Computed values

When an In atom (bonded to 6 O at 2.11 to 2.48 Å) in amorphous In-Ga-Zn-O (In:Ga:Zn = 1:4:1) (melt-quench model no. 7, without defects) is calculated with HSE06 on r²SCAN geometries (remark: such values missed their lab check, which had only other elements; a learned potential made the glass), the quadrupole coupling constant C_Q of ¹¹⁵In is 213 MHz. We ran r²SCAN+rVV10 on the reaction O-H* + Sn(dmamp)2 → O-Sn(dmamp)* + Hdmamp (first ligand exchange; dmamp = 1-dimethylamino-2-methyl-2-propoxo) on hydroxylated rutile-phase SnO2(110) bearing 4.7 terminal and 4.7 bridging OH groups per nm² (lateral cell area of 1.29 nm²) (remark: this method missed its lab check on barriers; a lower path may exist; crowded by its periodic images; sensitive to the slab's thickness) and found that its barrier height referenced to the adsorbed state is 0.62 eV, its relative energy of the transition state (zero = separated reactants) is -0.69 eV, its Eb,rev referenced to the adsorbed products is 0.15 eV and its overall activation energy, largest rise from any state to a later one, with desorption included is 0.62 eV. We ran ωB97M-V/SMD//B3LYP-D4 with no outer waters on the aqueous conversion of [Ge(C4H4O6)(H2O)] (distorted trigonal pyramidal, singlet, ligand bound by 1 alcohol O and 1 carboxyl O, protonated at alcohol O and carboxyl O) to [Ge(C4H5O6)(OH)(H2O)] (seesaw, singlet, ligand bound by 1 alcohol OH and 1 carboxyl O, protonated at alcohol O, carboxyl O and coordinated alcohol O) (balanced by liquid water; ligand, in any protonation state: L-tartrate) (remark: not checked against measurements) and found that its standard free energy change ΔG° at 25 °C is 26.7 kJ mol⁻¹. When the ligand transfer O* + MoF6 → O-MoF5* + F*, which hands F to a top Y atom (originally bonded to 5 O) on bare bixbyite Y2O3(111) (1.94 nm² cell) is calculated with transition-state theory on r²SCAN+rVV10 (remark: not checked against measurements; a higher saddle may lie on the way; the barrier may be largely the molecule's release from another site), the common logarithm of the elementary-step rate constant in s⁻¹ at 150 °C, referenced to the adsorbed state is 5.6, the common logarithm of the elementary-step rate constant in s⁻¹ at 250 °C, referenced to the adsorbed state is 7.0 and the common logarithm of the elementary-step rate constant in s⁻¹ at 350 °C, referenced to the adsorbed state is 8.0. When an O atom (bonded to 1 H at 0.97 Å, 1 Si at 1.70 Å and 1 In at 2.23 Å; bonded to the added H; 0.6 Å into the amorphous SiO2 from the interface) at N on O's site with added H (charge +6; 0.2 Å into the amorphous InGaZnO4 from the interface) in a stack of amorphous SiO2 on amorphous InGaZnO4 (model 2) is calculated with r²SCAN ΔSCF on HSE06 geometries (remark: atoms' shifts narrowly missed their lab check; one small model of the interface; includes a wider rearrangement of the stack; an unsure alignment), the ΔBE (O 1s, same atom, with defect minus without) is 3.41 eV. When a nearest-neighbor Te_Si–Au_Si pair in Si (charge 0, spin 1/2, about Cs symmetry, nucleus: Si with 4 Si at 2.34 to 2.36 Å, 5.77 Å from the atom with the most spin, mean of 2 alike) is calculated with hybrid DFT (HSE06) (remark: the isotropic part lacks core polarization), the ²⁹Si A-tensor principal component of least magnitude is -8.49 MHz, the middle principal silicon-29 HFC value by magnitude is -8.74 MHz and the ²⁹Si HF tensor principal value Aii (largest in magnitude) is -14.7 MHz. We ran hybrid DFT (HSE06) on a nearest-neighbor F_i–Ca_Hf pair in baddeleyite-type HfO2 (overall spin moment 0 μB when the defect charge is -1, 1 μB when it is -2) (remark: the same atoms are lower as another defect; a lower electronic state was found; it has rearranged away from the named sites; one charge is never the lowest (negative U); the host also self-traps holes; such barriers missed their lab check, and real ones can be far lower) and found that its ΔEb for hole capture, q = -2 (classical, from potential energy curves along the configuration coordinate) is 0.00 eV. When a single Ni adatom at an A step (with a square microfacet) of Re(0001) is calculated with RPBE (remark: the same calculation in r2SCAN+rVV10 missed its lab check on metal adatoms), the Ead at the lower side of the step edge (isolated-atom reference, negative = stable) is -4.752 eV. When the wet-etch step in which HF(aq) and H3O⁺(aq) together cleave the B-O bond of B(OH)2-OSi(OH)3 (model cluster for borosilicate glass) (3 additional explicit waters, 1 M preassociated etchant, second alternative path, associative mechanism) is calculated with PBE0-D3(BJ)/SMD//B3LYP-D4 (remark: this method missed its lab check), the Gibbs energy of activation at 25 °C taken as the largest increase from the reactants or any preceding minimum is 46.9 kJ mol⁻¹. We ran r²SCAN+rVV10 on the etch step *Ga + *OH + HCl(g) + H2O(g) → *Ga-Cl + H2O(g) + H2O(g) (HCl turning OH into H2O, with H2O as the proton's relay) on OH/H-terminated GaAs(110) (OH on every top Ga, H on every top As) (A = 1.35 nm² per surface cell) (remark: the saddle covers only a later part of the step; the saddle may be that of another motion; the surface is metastable, as it has a lower form) and found that its Ga-Cl separation at the saddle point (bond formed in the reaction) is 3.61 Å, its O-H distance at the transition state (a bond that the reaction forms, shorter of two) is 1.04 Å, its O-H distance at the transition state (a bond that the reaction forms, longer of two) is 1.56 Å, its r(Cl-H) at the TS, bond broken is 1.87 Å, its r(O-H) at the TS, bond broken is 1.03 Å and its r(O-Ga) at the TS, bond broken is 1.86 Å. We ran binary-encounter-Bethe (BEB) theory on Hartree-Fock orbitals with an ωB97M-V threshold on gaseous CrOCl3 (name: trichlorooxochromium) (remark: not checked against measurements; its ionization threshold is unsure) and found that its total electron impact ionisation cross-section at 12 eV is 0.0698 Å². When a C atom (in C6H6N; bonded to H and 2 C; one of 5 alike) of the adsorbed product of the step OH* + aniline → NHPh* + H2O on OH-terminated β-Ga2O3(010) with 5.8 terminal and 5.8 bridging hydroxyls per nm² (coverage = 0.73/nm2) is calculated with r²SCAN ΔSCF on r²SCAN+rVV10 geometries (remark: not checked against measurements; the product may have lower forms), the core-level C 1s binding-energy shift (relative to C bonded to H and 2 C in gaseous aniline, C-C 1.39 to 1.40 Å) is -1.17 eV, the initial-state part of the C 1s shift (relative to C bonded to H and 2 C in gaseous aniline, C-C 1.39 to 1.40 Å) is -0.06 eV and the final-state (screening) part of the C 1s shift (relative to C bonded to H and 2 C in gaseous aniline, C-C 1.39 to 1.40 Å) is -1.11 eV. We ran ωB97M-V//r²SCAN+rVV10 on ZnEt2 adsorbed on AlN(0001), with three F for every four top Al atoms (coverage 1.00 × 10¹⁴ cm⁻², molecular state) (remark: not checked against measurements; the slab has an unscreened polarization field; at best metastable, as a reacted form is lower in r2SCAN+rVV10; a bond of the surface opens) and found that its adsorption energy, defined as E(adsorbate/surface) − E(surface) − E(free adsorbate) is -2.30 eV. We ran r²SCAN molecular dynamics on a struck Ga lattice atom in GaSb (space group F-43m, no. 216) (PKA bonded to 4 Sb, 144-atom supercell, T = 0 K, recoil about 3° off [100] and 53° from the direction to a bonded neighbor, impact parameter 2.0 Å with the Sb atom 4.7 Å ahead) and found that its highest kinetic energy reached by any atom except the primary knock-on atom after a recoil of 6.91 eV is 1.0 eV, its highest kinetic energy reached by any atom except the primary knock-on atom after a recoil of 8.29 eV is 0.9 eV, its highest kinetic energy reached by any atom except the primary knock-on atom after a recoil of 9.95 eV is 1.0 eV, its highest kinetic energy reached by any atom except the primary knock-on atom after a recoil of 11.9 eV is 0.9 eV, its highest kinetic energy reached by any atom except the primary knock-on atom after a recoil of 13.1 eV is 1.6 eV and its highest kinetic energy reached by any atom except the primary knock-on atom after a recoil of 14.3 eV is 2.4 eV. We ran hybrid DFT (HSE06) on Si on Hf's site near the interface of HfO2 on Si(001) (defect 3.1 Å deep in amorphous HfO2 from its interface (no. 1) with the top surface of (001)-oriented Si, at a site bound to 6 O) (remark: one site in one model; shallow levels aren't counted) and found that its stable charge q for EV ≤ EF ≤ EC of Si is 0.00 e. When the second intermediate for oxidative attack of aqueous Br2 on the Al-N bond of the AlN model cluster Al(OH)2(H2O)-NH2 (3 further explicit waters, etchant at 1 mol/L, multistep oxidation; at this point: with the bond whole and no new group other than water on the metal after the oxidant has split) is calculated with ωB97M-V/SMD//B3LYP-D4, the Al–N(leaving group) Wiberg bond index is 0.32, the IAO charge on the central Al atom is 1.49 e and the leaving-nitrogen IAO charge is -0.68 e.